HgPbF$_6$ (R-3, rhombohedral) / r²SCAN (remark: without LO-TO splitting) / ω$_{max}$(Γ): 520 cm-1
Ti$_3$Ni$_3$In$_2$Ga (Amm2, orthorhombic) / r²SCAN / DOS within ~0.4 eV of E$_F$: 0.630 states/eV per atom / highest Γ-point phonon frequency of the simulation cell: 278.8 cm-1 / formation energy referenced to the P-62m phases of TiNiGa and TiNiIn: -2.329 meV/atom
Mg2HfO4 (Imma) / HSE06 / calculated E$_g$: 5.95 eV
BaNbNO$_2$ (P4mm, tetragonal) / r²SCAN / V/N: 14.7 Å^3/atom
CaLiP (P6$_3$/mmc, hexagonal) / MACE-MPA-0 (machine-learned potential) / bulk modulus B: 46 GPa
InAl$_2$NAs$_2$ (I-4m2, tetragonal), +1% biaxial strain in the (001) plane / SCAN+rVV10 / V/N: 19.0 Å^3/atom
ScLa$_2$Al$_2$ (Cmmm, orthorhombic) / mBEEF (remark: doubtful: it relaxed to a cell whose proportions differ from the given one's by over 8%) / DOS within ~0.2 eV of E$_F$: 0.976 states/eV per atom
MgZn$_6$O$_7$ (Imm2, orthorhombic) / MACE-MPA-0 (machine-learned potential) / VRH shear modulus G: 42.34 GPa / modulus of elasticity (Hill average): 114.4 GPa / Poisson's ratio (Hill): 0.351 / isotropic aggregate V$_P$: 6.032 km s⁻¹ / speed of sound (shear waves, polycrystal): 2.892 km s⁻¹ / elastic-constant Debye temperature T$_D$: 418.5 K